Q: What does WC give for a (110) slab of tetragonal MoGeSi [I4mm, #107] (d_slab = 4.6 Å)?
A: The density of states within about 0.2 eV of the Fermi energy is 0.754 states/eV per atom.